Simulation summary

We ran r2SCAN on L10 FePd (P4/mmm) and found that its E_f is -0.12 eV atom⁻¹. We ran r2SCAN on Hf36C30F (C2/m) (NSP calculation) and found that its atomic volume is 13.5 Å^3/atom. We ran HSE06 on K3TlTe2O6 (P3) and found that its calculated minimum direct energy gap is 3.89 eV. We ran RPBE on the (11-20) surface plane of TlPt (P63/mmc) and found that its WF is 4.29 eV.